## low-density amorphous structure of InGaZnO4 at 4.75 grams per cubic centimetre, Zn atom (bonded to 4 O at 1.94 to 2.00 Å), sample 6, generated by quenching, no defect introduced
LAK on r2SCAN geometries results
remark: such values missed their lab check; a learned potential made the glass
QCC C_Q for Zn-67: 10.2 MHz